| Crystal | Symmetry | Theory | Mean electron mass [electron masses] |
|---|---|---|---|
| BiK₂MoO₈P | Ibca, no. 73 | r²SCAN | 3.70 |